DFT results

Formula; Space group; Method; Result
Sc4Ag3Zn; P4/mmm; r2SCAN; "Sc 3d projected DOS at the Fermi level (states/eV per Sc atom) 0.90; Ag 4d projected DOS at the Fermi level (states/eV per Ag atom) 0.057; Zn 3d projected DOS at the Fermi level (states/eV per Zn atom) 0.017"
Ca2AuSn3; Fmmm; r2SCAN; "Ca 3d projected DOS at the Fermi level (states/eV per Ca atom) 0.33; Au 5d projected DOS at the Fermi level (states/eV per Au atom) 0.060; Sn 5s projected DOS at the Fermi level (states/eV per Sn atom) 0.037; Sn 5p projected DOS at the Fermi level (states/eV per Sn atom) 0.28"
ZnIn2Ga9; P4/mmm; r2SCAN; "Zn 3d projected DOS at the Fermi level (states/eV per Zn atom) 0.014; In 5s projected DOS at the Fermi level (states/eV per In atom) 0.11; In 5p projected DOS at the Fermi level (states/eV per In atom) 0.28; Ga 4s projected DOS at the Fermi level (states/eV per Ga atom) 0.092; Ga 4p projected DOS at the Fermi level (states/eV per Ga atom) 0.32"
PbNb2F11; Ibam; r2SCAN; "Pb 6s projected DOS at the Fermi level (states/eV per Pb atom) 0.002; Pb 6p projected DOS at the Fermi level (states/eV per Pb atom) 0.015; Nb 4d projected DOS at the Fermi level (states/eV per Nb atom) 0.52; F 2p projected DOS at the Fermi level (states/eV per F atom) 0.027"
Ni3SiS4; C2; r2SCAN; "Ni 3d projected DOS at the Fermi level (states/eV per Ni atom) 0.39; Si 3p projected DOS at the Fermi level (states/eV per Si atom) 0.026; S 3p projected DOS at the Fermi level (states/eV per S atom) 0.090"
Y6PtCu5; Cmmm; r2SCAN; "Y 4d projected DOS at the Fermi level (states/eV per Y atom) 0.71; Pt 5d projected DOS at the Fermi level (states/eV per Pt atom) 0.16; Cu 3d projected DOS at the Fermi level (states/eV per Cu atom) 0.10"
Pd14CuSi; Amm2; r2SCAN; "Pd 4d projected DOS at the Fermi level (states/eV per Pd atom) 1.15; Cu 3d projected DOS at the Fermi level (states/eV per Cu atom) 0.30; Si 3p projected DOS at the Fermi level (states/eV per Si atom) 0.23"
Mg4Pd2InGa; P-6m2; r2SCAN; "Pd 4d projected DOS at the Fermi level (states/eV per Pd atom) 0.13; In 5s projected DOS at the Fermi level (states/eV per In atom) 0.051; In 5p projected DOS at the Fermi level (states/eV per In atom) 0.68; Ga 4s projected DOS at the Fermi level (states/eV per Ga atom) 0.049; Ga 4p projected DOS at the Fermi level (states/eV per Ga atom) 0.66"
PtCu6Ag; P4/mmm; r2SCAN; "Pt 5d projected DOS at the Fermi level (states/eV per Pt atom) 0.19; Cu 3d projected DOS at the Fermi level (states/eV per Cu atom) 0.092; Ag 4d projected DOS at the Fermi level (states/eV per Ag atom) 0.032"
ordered ScMg0.5Zn2.5; Amm2; r2SCAN; "Sc 3d projected DOS at the Fermi level (states/eV per Sc atom) 1.08; Zn 3d projected DOS at the Fermi level (states/eV per Zn atom) 0.010"
Ca2RhPd3Ge4; P-4m2; r2SCAN; "Ca 3d projected DOS at the Fermi level (states/eV per Ca atom) 0.32; Rh 4d projected DOS at the Fermi level (states/eV per Rh atom) 0.62; Pd 4d projected DOS at the Fermi level (states/eV per Pd atom) 0.25; Ge 4s projected DOS at the Fermi level (states/eV per Ge atom) 0.044; Ge 4p projected DOS at the Fermi level (states/eV per Ge atom) 0.43"
La2MgAl; P4/mmm; r2SCAN; "La 5d projected DOS at the Fermi level (states/eV per La atom) 1.21; La 4f projected DOS at the Fermi level (states/eV per La atom) 0.12; Al 3p projected DOS at the Fermi level (states/eV per Al atom) 0.36"